| Compound | Symmetry | Case | Method | Remark | Result |
|---|---|---|---|---|---|
| monoclinic CoS<sub>2</sub>Cl<sub>2</sub> | C2/m | N<sub>S</sub> defect (3-fold site), 1-in-12 replacement | HSE06 | - | computed widest gap near the Fermi level 0.853 eV; computed gap between filled and empty levels 0.367 eV; net spin moment of the cell 1 μB; largest spin moment on one atom 0.433 μB |
| tetragonal Hg<sub>2</sub>SnGeAs<sub>4</sub> | I-4 | - | PBEsol | - | lattice constant a 6.040 Å; lattice constant c 11.67 Å |
| hexagonal ZrPt<sub>3</sub>Al<sub>2</sub> | P6<sub>3</sub>/mmc | Ni<sub>Al</sub> defect, 1-in-12 replacement | optPBE-vdW | - | density of states within about 0.4 eV of the Fermi level 0.445 states/eV per atom |
| orthorhombic ZrI<sub>2</sub>Cl | Amm2 | neutral I<sub>Cl</sub> defect, supercell size: 32 atoms, reference: pure elements | BEEF-vdW | doubtful: it includes the strain energy of another functional's geometry | formation energy 1.02 eV |
| tetragonal Zr<sub>2</sub>IrNi<sub>3</sub>Si<sub>4</sub> | P-4m2 | neutral H<sub>i</sub> defect, supercell size: 40 atoms, reference: pure elements | SOGGA | doubtful: it includes the strain energy of another functional's geometry | formation energy 0.46 eV |
| monoclinic RbKN<sub>4</sub> | C2/m | (010) slab, t<sub>film</sub> = 6.7 Å | SOGGA | - | density of states within about 0.2 eV of the Fermi level 0.699 states/eV per atom |
| orthorhombic KZrF<sub>5</sub> | Immm | - | HSE06 | - | computed smallest direct gap 8.385 eV |
| orthorhombic PbSn<sub>2</sub>S<sub>2</sub>Se | Cmc2<sub>1</sub> | (001) slab, t<sub>film</sub> = 8.8 Å | HISS | - | computed smallest direct gap 1.549 eV |
| cubic IrRhAl<sub>2</sub> | Fm-3m | (110) slab, t<sub>film</sub> = 6.3 Å | sX-LDA | - | computed band gap 0.00 eV |
| HfSeHBr | R3m | sheet, 1 layer | rVV10 | - | hole mass (harmonic mean over directions) 0.561 m_e |
| CaSn2O4 | Imma | As substituting for Sn (2-fold site), 8.33% As | HSE06 | - | lattice constant a 6.194 Å; lattice constant b 7.604 Å; lattice constant c 9.279 Å; mean distance from the doped site to its 2 nearest neighbours 1.812 Å; change in volume per atom 1.148 % |
| monoclinic Cs<sub>2</sub>Ga<sub>2</sub>AsPO | Cm | - | WC | doubtful | hole mass (harmonic mean over directions) 0.576 m_e |